Formula, Symmetry, Case, Theory, Remark, Result, measured
CoRh2CuAl8, Cmmm, -, PBE, -, volume per atom 16.4 A^3/atom, -
TaNbO5, C2/m, under an applied pressure of 6 GPa, r2SCAN, -, calculated E_g (direct) 2.400 eV, -
TaMoSe2Te2, P3m1, (0001)-plane biaxial strain: +0.8%, rev-vdW-DF2, -, strain along the (0001) plane normal -0.315 %, -
Cd3GaN, Pm-3m, -, PET-OMAD-S (machine-learned potential), without LO-TO splitting, ω_max(Γ) 381 1/cm, -
PdCo3GeSi, Pmma, -, MACE-MPA-0 (machine-learned potential), without LO-TO splitting, ω_max(Γ) 395 1/cm, -
AuScSe2, P3m1, (11-20)-plane biaxial strain: +2.4%, PBE, doubtful: it relaxed to a cell whose proportions differ from the given one's by over 8%, volume per atom 29.0 A^3/atom, -
ordered In0.75Ga0.25N, Amm2, under an applied pressure of 6 GPa, PBE, -, unit-cell edge length a 3.429 Å; length of lattice vector b 6.879 Å; lattice parameter c 9.745 Å; D_calc 6.795 g/cm³; nearest-neighbor distance averaged over all atoms 2.047 Å; average distance from the N site to its 4 nearest neighbors 2.107 Å, -
PbZnSeTe, R3m, lattice fixed to that of PbSnSeTe, HSE06@PBE, -, calculated VBM–CBM gap 0.97 eV, -
PbTiO3, R3m, -, HSE06, -, calculated VBM–CBM gap 3.65 eV, -
K2TaNbO6, P4/mmm, -, PBEsol, -, polycrystalline shear modulus in the Voigt-Reuss-Hill approximation 124.6 GPa; VRH-averaged elastic modulus E 308.8 GPa; structural energy difference relative to the Pmm2 form 0.60 meV per atom; Voigt-Reuss-Hill Poisson ratio ν_VRH 0.239; longitudinal sound velocity v_l (polycrystalline) 7.871 km s⁻¹, -
Ta2S5, Pbam, -, PET-MAD-S 1.6 (machine-learned potential), -, volume per atom 26.6 A^3/atom, -
Pb3Zr2O7, I4/mmm, -, PBEsol, -, volume per atom 14.9 A^3/atom, -
LiBeP, P4/nmm, (001)-plane biaxial strain: +0.5%, PET-OMAD-S (machine-learned potential), -, total energy per atom referenced to zero strain 0.323 meV per atom; average in-plane stress (tensile positive) 0.805 GPa, -
Sr2AlSbO6, Fm-3m, at 10 GPa, HSE06@PBE, -, calculated E_g (direct) 4.304 eV, -
1T-SnS2, -, (0001)-plane biaxial strain: -0.8%, PBE+D3(BJ), -, unit-cell edge length a 3.640 Å; lattice parameter c 5.847 Å; D_calc 4.525 g/cm³; nearest-neighbor distance averaged over all atoms 2.575 Å; minimum first-shell distance around Sn 2.575 Å; largest Sn–ligand distance in the first coordination shell 2.575 Å, "unstrained SnS2 (CdI2 type, P-3m1): a = 3.65, c = 5.89 Å; unstrained SnS2 (hexagonal, P-3m1): density = 4.51 g/cm³"
Fe2Co3Pt3, P4mm, "uniaxial strain ∥ [100]: +1%, transverse dimensions constant", PBEsol, -, "mean density of states in a window of roughly ±0.2 eV centred on E_F 0.836 states/eV per atom; spin polarization near E_F -38.53 %; largest local magnetic moment (spin contribution) 2.913 μ_B; total energy per atom referenced to zero strain 1.230 meV per atom; uniaxial stress (+ tensile, − compressive) 3.292 GPa", -